DFT results

* Cr3NAs in I4/mcm, (100) surface, 7.9 Å film: r2SCAN+rVV10 (remark: doubtful: the cells may be in different spin or electronic states, so their differences needn't come from the stated change) γ_surf 0.88 J/m²
* CuAg9 in P4/m, No. 83, (101) surface, 10.1 Å slab: DFT (LDA) density of states within about 0.2 eV of the Fermi energy 0.285 states/eV per atom
* GaPd2U in Pnma, No. 62, Nb dopant on a U site, 25% Nb substitution: MVS density of states within about 0.4 eV of the Fermi energy 0.733 states/eV per atom, near-EF spin polarization 27.72 %, net μ_spin per cell 8.775 μB, largest local spin magnetic moment μ_spin 2.747 μB
* Al6Fe in Cmcm, No. 63, Sn dopant on a Fe site, 1/4 substitution: DFT-r2SCAN ΔE_sub 3.90 eV
* Sn2Zn3Au2 in P6_3/mmc, No. 194, Ga dopant on an Au site (11-fold site), 1/12 substitution: DFT-r2SCAN density of states within about 0.4 eV of the Fermi energy 0.310 states/eV per atom
* A15 InNb3, Au dopant on a Nb site, 1/24 substitution: v2-sregTM density of states within about 0.4 eV of the Fermi energy 1.076 states/eV per atom
* MgY3Pd2CuAl2 in Amm2, (110) surface, 7.5 Å film: DFT-HSE06 E_vac − EF 3.24 eV
* Al4Pd3Ir in R3, No. 146, Si dopant on an Al site (next to 6 Al, 2 Ir and 5 Pd), 1/16 substitution: DFT-PBEsol ΔE_sub 0.22 eV
* ZrRb2Br6 in I4/m, No. 87: DFT-HSE06 calculated largest gap near EF 3.827 eV, calculated energy gap between occupied and unoccupied states 3.827 eV
* Al2In3P3Sb2 in R3m, No. 160, (11-20) surface, 6.3 Å slab: DFT-PBEsol ionization potential (IP) 5.08 eV
* In3Ba7O2 in P2/m, No. 10, La dopant on a Ba site (site 3 of 4), 1/14 substitution: DFT-HSE06 density of states within about 0.4 eV of the Fermi energy 0.411 states/eV per atom
* Hf3CoGa3 in C2/m, (001) surface, 12.4 Å film: DFT-HSE06 (remark: doubtful: it includes the strain energy of another functional's geometry) γ_surf 2.10 J/m²
* GeC3 in P-4m2, No. 115: GFN1-xTB (tight binding) (remark: doubtful: the cell and its end members may not have kept one structure) enthalpy of mixing ΔH_mix with respect to pure Fd-3m carbon and Fd-3m germanium 1199 meV atom⁻¹
* IrPd8 in I4/mmm, (001) surface, 3.9 Å film: DFT-r2SCAN γ_surf 1.78 J/m²
* Sc3Pd4Ag in R-3m, La substituting for Sc (8-fold site), 1 in 12: DFT-r2SCAN density of states within about 0.4 eV of the Fermi energy 0.553 states/eV per atom
* PbZrCa2O6 in R3, No. 146: SevenNet-l3i5 (machine-learned potential) ΔEf -2.50 eV atom⁻¹